Calculated properties

[HSE06] O vacancy near the interface of m-HfO2(001) on a-SiO2, a-SiO2 side, 0.6 Å from interface 2, local coordination 1 Hf + 1 Si (remark: one site in one model): net spin magnetic moment in charge state +2 = 0.00 μB, shortest Si-Hf internuclear distance across the vacancy with the defect in charge state +2 = 3.82 Å
[r2SCAN] amorphous 5:1:6 indium-gallium-zinc oxide, Zn atom (bonded to 4 O; 2.41 Å from the defect) at interstitial H (charge -1; as a hydroxyl; nearest metals Zn at 2.4 Å, Zn at 2.5 Å, In at 2.7 Å, Zn at 2.9 Å and Zn at 3.3 Å) (remark: not checked against measurements; a learned potential made the glass; it may ionize in a larger cell; metals trap two of the electrons, and in HSE06 such forms are almost never as stable as charge +1; without the cell's charged background, about 0.2 eV higher per unit of positive charge; with the core hole its sign may differ): initial-state zinc 1s core-electron binding energy minus its mean value in the film without defects = 0.08 eV, initial-state chemical shift of the Zn 1s XPS binding energy from the same atom's defect-free value = 0.05 eV
[ωB97M-V/SMD//B3LYP-D4] transition state in the aqueous cleavage of the Si-C bond of Si(CH2SiH3)2F-CH2SiH3 (a cluster model of SiC or SiCO) by HF2⁻, 3 further explicit waters, etchant at 1 mol/L, direct path with no adduct; at this point: Si-F forms, Si-C breaks and H transfer: Si-C WBO (bond to leaving group) = 0.49, charge of the central Si in Knizia's intrinsic atomic orbital scheme = 1.68 e, leaving C atom charge (IAO) = -1.05 e, Wiberg bond index of the forming Si–F bond = 0.42
[r2SCAN] amorphous 3:1:2 indium-gallium-zinc oxide, O atom (bonded to 2 In and 1 Zn at 1.96 to 2.34 Å), pristine, quenched model 3 (remark: such values missed their lab check; a learned potential made the glass; the sign means little, as η is near 1): ¹⁷O quadrupolar coupling constant C_Q = -4.73 MHz, quadrupolar asymmetry = 0.90
[transition-state theory on rev-vdW-DF2//r2SCAN+rVV10] TiN (100), bare, (tert-butyl)(dimethylamino)dimethylsilane adsorbed, lateral cell area: 1.16 nm² (remark: not checked against measurements): activation energy for molecular desorption from the Arrhenius equation at 250 °C = 0.76 eV, log10 of the first-order rate constant for molecular desorption in s⁻¹ at 150 °C = 10.5, log10 of the first-order rate constant for molecular desorption in s⁻¹ at 250 °C = 12.3
[r2SCAN + a Boltzmann size-effect model] rock-salt hafnium mononitride, single-crystalline, (110) top surface, in-plane current with I ⟂ [1-10], specularity parameter p = 0 at all surfaces (remark: not checked against measurements; its bulk resistivity comes from a calculation that missed its lab check): resistivity of a 5 nm wide square wire at 295 K = 25.7 μΩ-cm, resistivity of a 10 nm wide square wire at 295 K = 20.4 μΩ-cm, resistivity of a 20 nm wide square wire at 295 K = 17.8 μΩ-cm
[PBE0-D3(BJ)//ωB97X-D3(BJ)] gas-phase ion-pair formation e⁻ + GeCl3(OPh) → GeCl2(OPh)⁺ + Cl⁻ + e⁻ (remark: not checked against measurements): thermodynamic threshold energy at 0 K = 8.26 eV
[r2SCAN] polar orthorhombic (Pca21) ZrO2 with La on 12.5% of the cation sites, Ge on 6.25% of the cation sites and compensating vacancies on 3.12% of the O sites, stress-free, one quasi-random Zr26La4Ge2O62 cell, uniform polarization reversal with oxygen crossing the cation planes, through Pbcm (remark: not checked against measurements; the polar phase is strongly distorted; a more distorted form of the stress-free polar phase is lower; includes an atom's hop to another site): ferroelectric switching energy barrier = 196.8 meV per formula unit, energy of the switched state referenced to the as-built state, dopants staying on the same sites = 33.6 meV per formula unit, half the switched polarization along c = 73.5 μC/cm²
[r2SCAN+rVV10] a free-standing (100) film of 2 cation layers cut from polar orthorhombic (Pca21) ZrO2, polar axis c, in-plane lattice relaxed, with areas as cut, bare (remark: not checked against measurements; the film left that phase as it relaxed, and what it became depends on the search): mean surface M–(μ_2-O) bond distance = 1.96 Å, average Bader charge of surface O_2c = -1.23 e, mean surface M–(μ_4-O) bond distance = 2.23 Å, average Bader charge of surface O_4c = -1.38 e
[ωB97M-V/C-PCM//B3LYP-D4 with no outer waters] ligand exchange reaction [CoCl2(H2O)4]⁺ + Cl⁻ → [CoCl3(H2O)3] + H2O in water (remark: the same calculation in ωB97M-V/SMD missed its lab check; a closed shell was kept, though an open one is lower): common logarithm of the equilibrium binding constant at 25 °C = 8.4
[scalar-relativistic PBE0] an isolated pair of neutral P and Ta atoms, lowest electronic state found, relative to the separate atoms (remark: not checked against measurements): energy relative to the separated atoms at R = 0.25 Å = 10184.4 eV, energy relative to the separated atoms at R = 0.3 Å = 6469.9 eV, energy relative to the separated atoms at R = 0.35 Å = 4324.8 eV, energy relative to the separated atoms at R = 0.4 Å = 3003.3 eV, energy relative to the separated atoms at R = 0.45 Å = 2133.6 eV, energy relative to the separated atoms at R = 0.5 Å = 1534.2 eV
[detailed balance with unit sticking on RPBE//rev-vdW-DF2] MoF3 adsorbed on Si-terminated tetragonal MoSi2(112) (remark: the same calculation in rev-vdW-DF2 missed its lab check on binding energies): log10 of the desorption rate constant in s⁻¹ at 200 °C = -6.0, log10 of the desorption rate constant in s⁻¹ at 300 °C = -1.8, log10 of the desorption rate constant in s⁻¹ at 400 °C = 1.2
[r2SCAN] monoclinic GaAl7N8 [Cm], iron interstitial (Fe_i), alloy with ordered site occupancies (remark: a lower state may be missing): unpaired electron number in the q = +3 state = 1, unpaired electron number in the q = +2 state = 0.0, unpaired electron number in the q = +1 state = 3, unpaired electron number in the q = 0 state = 2, unpaired electron number in the q = -1 state = 1, on-site magnetic moment of Fe in the +3 charge state, integrated over the PAW sphere = 0.98 μB
[RPBE + transition-state theory with r2SCAN vibrations] Al4Ca [I4/mmm], stoichiometric crystal (remark: the same calculation in r2SCAN missed its lab check on diffusion in compounds; a lower path may exist): E_a(Ca, ⊥ c, 300 °C) for net transport, non-tracer = 2.64 eV, log10[D_Ca (cm² s⁻¹)] for net mass transport, not tracer diffusion, at 100 °C, ⊥ c = -38.4, log10[D_Ca (cm² s⁻¹)] for net mass transport, not tracer diffusion, at 300 °C, ⊥ c = -25.9, log10[D_Ca (cm² s⁻¹)] for net mass transport, not tracer diffusion, at 400 °C, ⊥ c = -22.5
[PBE0-D3(BJ) on r2SCAN+rVV10 geometries] amorphous SiO2 structure of typical density obtained via bond-switching moves, reaction Si-O + H2O → Si-OH + H-O of one molecule with one Si-O bond, a single 1.64 Å bond, picked for its low product energy, between the attacked Si (bound to 4 O) and the leaving O (bound to 2 Si, bond angle 143°) (remark: the same calculation in r2SCAN+rVV10 missed its lab check on reaction energies; the glass is a bond-switching model): reaction energy ΔE referenced to the isolated molecule and the bare glass, negative if favorable = -0.88 eV
[HISS] interstitial H near the interface of SiO2 with the ±c faces of 4H-SiC, 0.3 Å into the amorphous SiO2 from interface 2, the C face, (000-1), of 4H-SiC against SiO2, bonded to 1 C + 1 Si at charge +1, bonded to 1 Si at charge -1 (remark: one site in one model; not converged with the cell's size; its depth differs with its charge; the same calculation in HSE06 missed its lab check): thermodynamic transition level ε(0/-1) relative to the 4H-SiC valence band maximum = 2.40 eV